Computed values

| compound | space group | system | method | remark | result |
|---|---|---|---|---|---|
| Mo2CoB2 | Immm | - | DFT-LDA | - | calculated band gap 0.00 eV |
| La2Hf2O5Se2 | I4/mmm | - | HSE | - | calculated smallest direct gap 2.819 eV; median energy of the optical transitions 7.586 eV |
| Ni3AgSn3 | Cm | - | MACE-MPA-0 (machine-learned potential) | without LO-TO splitting | highest zone-center phonon frequency 221 cm⁻¹ |
| Fe6Cu3PdNi2 | P4/mmm | -0.75% biaxial strain in the (001) plane | HSE | - | net magnetic moment 1.67 μB per atom |
| ScAl6GaN8 | P3m1 | - | HSE | - | onset of strong absorption (10 per μm) 5.043 eV; reflectance at 589 nm 12.89 %; refractive index at 589 nm 2.120; extinction coefficient at 589 nm 0.000; refractive index at 193 nm 2.643; extinction coefficient at 193 nm 0.482 |
| HfZr3O8 | R-3m | - | GGA-PBEsol | - | volume 10.8 Å³ per atom |
| HfTiSe4 | C2/m | - | rev-vdW-DF2 | - | volume 23.2 Å³ per atom |
| MgHg4S5 | P3m1 | -3% uniaxial strain along [1-100] | MACE-MPA-0 (machine-learned potential) | - | volume 26.1 Å³ per atom |
| zinc metagermanate ilmenite | - | - | GGA-PBEsol | - | onset of strong absorption (10 per μm) 4.007 eV; reflectance at 589 nm 13.96 %; refractive index at 589 nm 2.193; extinction coefficient at 589 nm 0.000; refractive index at 193 nm 2.283; extinction coefficient at 193 nm 0.707 |
| Ru2PtPdNi4 | Pmm2 | -1% biaxial strain in the (010) plane | PET-OMAD-S (machine-learned potential) | - | volume 12.2 Å³ per atom |
| BaAu2SiS3Se | P1 | P1 order with 40% unlike pairs | HSE | - | energy relative to the P1 order with 50% unlike pairs -0.741 meV/atom |
| Ca3Ga2O6 | I4/mmm | -2% uniaxial strain along [100] | r²SCAN | - | volume 12.3 Å³ per atom |